First-principles data

When breakdown of Hf(NH2)Br already adsorbed on Hf/N-terminated HfN(100) into HfBr* and NH2* is calculated with rev-vdW-DF2, the length of the breaking Hf-N bond in the transition state is 3.22 Å, the ν‡ (magnitude of the imaginary frequency, fixed slab) is 133 cm⁻¹, the net adsorbate charge at the transition state from Bader analysis is -0.65 e and the change in forward activation energy on including zero-point energy is -0.01 eV.